Computed values

GeSi2 in P-3m1, +1% biaxial strain in the (0001) plane, other dimensions held; MACE-MPA-0 (machine-learned potential); strain energy E_s: 2.585 meV per atom; mean in-plane stress (negative in compression): 1.903 GPa
PbMgSSe in P-4m2; AM05; theoretical energy band gap: 0.96 eV
Ni3C in R-3c, uniaxial [11-20] strain of +2%, laterally clamped; BEEF-vdW; density of electronic states g(E) within roughly 0.2 eV on either side of the Fermi level: 0.662 states/eV per atom; strain energy E_s: 3.037 meV per atom; uniaxial stress σ (positive in tension): 4.755 GPa
Na3Ag3As2 in R-3m; DFT (r2SCAN); cell volume per atom: 23.2 A^3/atom